DFT results

[DFT-PBE] AsCdK (space group P4/nmm, no. 129): formation energy = -0.43 eV/atom
[r2SCAN+rVV10] Be₄Ga₃Mn₅ (space group P4/mmm, no. 123): formation energy = -0.14 eV/atom